Simulation summary

* Ag2InZr (F-43m): SCAN DOS within ~0.2 eV of E_F 0.450 states/eV per atom, ⟨v_F⟩ 4.945 10⁵ m/s
* As2Sn2Te5 (Cm), using the Sn2Sb2Te5 cell parameters: PBEsol (remark: without LO-TO splitting) ω_max(Γ) 161 cm-1
* AsAuSr (P-6m2): HISS mean atomic volume 24.7 Å³/atom
* InLaS2 (R3m): PET-OMAD-S (machine-learned potential) frequency of the lowest Γ-point optical mode (negative values denote imaginary frequencies) 39.19 cm-1
* N3Sn2Y (P-3m1): vdW-DF2 mean atomic volume 15.9 Å³/atom
* O3W (P4/nmm), [001]–[110] shear strain: +3%: GW (G0W0 from PBE) calculated E_g (direct) 1.587 eV; vs lab value: unstrained O3W (P21/c): smallest direct gap 3.5 eV (direct optical gap, photoelectrochemical)
* Br6RbScSn (P312): PBEsol (remark: doubtful) conduction-band effective mass 6.74 m_e
* CdAs2 (I4122): LDA mean atomic volume 23.7 Å³/atom
* GeLi2MgS2Se2 (C2): r2SCAN calculated density 3.058 g/cc, mean distance to the closest neighbouring atom 2.352 Å, lattice parameter a 8.170 Å, b-axis length 10.80 Å, lattice constant c 5.744 Å, conventional-cell β 134.5 °
* LiMgTeI (R3m): PBEsol (remark: doubtful) hole effective mass (harmonic mean over directions) 0.480 m_e
* MgSSe2Zn2 (P3m1), using the MgCd2SSe2 cell parameters: HSE06 calculated VBM–CBM gap 1.53 eV
* BaGe2Te3 (P-3m1): rVV10+SOC formation energy per atom -0.58 eV per atom